Computed values

According to r2SCAN+D3(BJ), orthorhombic Cu₂SnS₂Te in Imm2, no. 44 (remark: doubtful: it includes the strain energy of another functional's geometry) has an enthalpy of formation of -0.34 eV per atom.
At the SCAN level, RePt6Zn in P4/mmm (remark: doubtful: it includes the strain energy of another functional's geometry) shows an enthalpy of formation of -0.22 eV per atom.
At the optPBE-vdW level, orthorhombic CdHg₃STe₃ in Amm2, no. 38 shows an enthalpy of formation of -0.17 eV per atom.
At the PBEsol level, hexagonal Mn₃Co in P6₃/mmc, no. 194 shows an enthalpy of formation of -0.10 eV per atom.
At the SOGGA11 level, B2NP in Pmn21 shows an enthalpy of formation of -0.31 eV per atom.
At the SevenNet-0 (machine-learned potential) level, YSc2InP in P4/mmm shows an enthalpy of formation of -0.72 eV per atom.
At the optPBE-vdW level, rhombohedral ScGe₂BiSe₅ in R3m, no. 160 shows an enthalpy of formation of -0.68 eV per atom.
According to BLYP, tetragonal Sc₆In₂CN in P4/mmm, no. 123 has an enthalpy of formation of -0.99 eV per atom.
According to r2SCAN, orthorhombic MnNi₃Co₂ in Amm2, no. 38 (remark: doubtful) has an enthalpy of formation of -0.04 eV per atom.
According to RPA@PBEsol, cubic NbMoRuPt in F4̄3m, no. 216 (remark: doubtful: it includes the strain energy of another functional's geometry) has an enthalpy of formation of -0.02 eV per atom.
According to revTPSS, monoclinic Sr₃MoSe₆ in C2/m, no. 12 (remark: doubtful: it includes the strain energy of another functional's geometry) has an enthalpy of formation of -1.17 eV per atom.
According to MACE-MPA-0 (machine-learned potential), orthorhombic TiCr₂B₄ in Immm, no. 71 has an enthalpy of formation of -0.72 eV per atom.
According to MACE-MPA-0 (machine-learned potential), Fe5PtPdNi in Immm has an enthalpy of formation of -0.04 eV per atom.
At the r2SCAN-L level, monoclinic Sr₃Zn₆Al₃SiGe₂ in C2, no. 5 (remark: doubtful: it includes the strain energy of another functional's geometry) shows an enthalpy of formation of -0.37 eV per atom.
According to GAM, hexagonal Sr₃Sb₂P in P6̄2m, no. 189 has an enthalpy of formation of -0.58 eV per atom.
At the PBEsol level, CsIF2 in R-3m shows an enthalpy of formation of -1.99 eV per atom.